Simulation summary

Formula	Symmetry	Theory	Enthalpy of formation [eV per atom]
SnCo$_2$La$_2$	Cmmm	r2SCAN	-0.32
WTm$_6$O$_{12}$	R$\bar{3}$	r2SCAN	-3.73
Zn$_4$Ag$_3$PdSr$_2$	P$\bar{4}$m2	r2SCAN	-0.29
Pd5Cu5B2	F-43m	r2SCAN	-0.16